Calculated properties

Q: What does PBEsol give for Fe5Co6Si [Immm]?
A: The lattice parameter a is 3.933 Å, the cell parameter along the b axis is 5.605 Å, the c-axis lattice parameter is 11.81 Å, the density ρ is 8.426 g/cm³, the nearest-neighbor distance averaged over all atoms is 2.400 Å and the shortest interatomic distance is 2.389 Å.

Task: estimate the r2SCAN result for Ga substituting for Pb in CaPb4S5 [I4/m] (1 in 12).
Answer: lattice parameter a 9.349 Å, c-axis lattice parameter 5.870 Å, doped-site bond distance d_avg, averaged over the 6 nearest neighbours 2.841 Å and relative change in volume per atom -1.512 %

Q: What does r2SCAN give for Sn substituting for Zr (site 1 of 2) in Zr2Ti3NbN6 [P3m1] (1 in 8)?
A: The lattice parameter a is 3.096 Å, the c-axis lattice parameter is 15.30 Å, the doped-site bond distance d_avg, averaged over the 6 nearest neighbours is 2.223 Å and the relative change in volume per atom is 0.419 %.

Q: What does r2SCAN give for ZrZnInAl [Pmmm]?
A: The lattice parameter a is 4.134 Å, the cell parameter along the b axis is 4.170 Å and the c-axis lattice parameter is 4.255 Å.

Q: What does r2SCAN give for BaSrZn2Sn2 [P-3m1]?
A: The lattice parameter a is 4.653 Å and the c-axis lattice parameter is 9.567 Å.

Task: estimate the r2SCAN result for Ta substituting for Ti in Hf4TiC5 [I4/m] (1 in 4).
Answer: lattice parameter a 7.257 Å, c-axis lattice parameter 4.591 Å, doped-site bond distance d_avg, averaged over the 6 nearest neighbours 2.264 Å and relative change in volume per atom 0.231 %

Q: What does r2SCAN give for a Cl_S center in Cu2InAlSSe3 [P1] (1 in 4)?
A: The lattice parameter a is 5.631 Å, the cell parameter along the b axis is 5.666 Å, the c-axis lattice parameter is 6.970 Å, the doped-site bond distance d_avg, averaged over the 4 nearest neighbours is 2.744 Å and the relative change in volume per atom is 2.318 %.

Task: estimate the r2SCAN+D3(BJ) result for ordered W0.2Mo0.8S2 [Cm].
Answer: lattice parameter a 15.34 Å, cell parameter along the b axis 3.171 Å, c-axis lattice parameter 11.03 Å, density ρ 5.502 g/cm³, nearest-neighbor distance averaged over all atoms 2.399 Å and conventional unit cell angle β 92.72 °

Q: What does r2SCAN give for Pt7In [Fm-3m]?
A: The lattice parameter a is 7.956 Å.

Q: What does r2SCAN give for an O_F center in potassium hexafluorophosphate (KPF6) [R-3] (4.17% O)?
A: The lattice parameter a is 7.155 Å, the c-axis lattice parameter is 7.051 Å, the average distance from the dopant site to its nearest neighbor is 1.658 Å and the relative change in volume per atom is 0.501 %.

Q: What does r2SCAN give for an Au_Ir center in Cu3Au-type TiIr3 (1 in 24)?
A: The lattice parameter a is 3.858 Å, the doped-site bond distance d_avg, averaged over the 12 nearest neighbours is 2.762 Å and the relative change in volume per atom is 0.544 %.

Task: estimate the r2SCAN result for a Li_Ga center in Zr5Co2Ga [I4/mcm] (1 in 4).
Answer: lattice parameter a 7.252 Å, c-axis lattice parameter 11.47 Å, doped-site bond distance d_avg, averaged over the 10 nearest neighbours 3.031 Å and relative change in volume per atom 0.304 %

Q: What does r2SCAN give for a Hf_Sb center in rhombohedral antimony (1 in 54)?
A: The lattice parameter a is 4.342 Å, the c-axis lattice parameter is 11.49 Å, the doped-site bond distance d_avg, averaged over the 6 nearest neighbours is 2.975 Å and the relative change in volume per atom is -0.848 %.

Task: estimate the r2SCAN+rVV10 result for MnNiSTe [R3m].
Answer: lattice parameter a 3.900 Å, c-axis lattice parameter 18.62 Å, density ρ 5.551 g/cm³, nearest-neighbor distance averaged over all atoms 2.326 Å and mean interlayer spacing ⟨d⟩ 6.207 Å

Q: What does HSE06+D3 give for HfNAt [Pmmn]?
A: The lattice parameter a is 3.730 Å, the cell parameter along the b axis is 4.079 Å, the c-axis lattice parameter is 9.848 Å, the density ρ is 8.919 g/cm³, the nearest-neighbor distance averaged over all atoms is 2.419 Å and the mean interlayer spacing ⟨d⟩ is 9.848 Å.

Q: What does r2SCAN give for a Sn_Zr center (site 1 of 4) in HfZr4TiN6 [P3m1] (1 in 16)?
A: The lattice parameter a is 3.206 Å, the c-axis lattice parameter is 15.68 Å, the doped-site bond distance d_avg, averaged over the 6 nearest neighbours is 2.246 Å and the relative change in volume per atom is 0.481 %.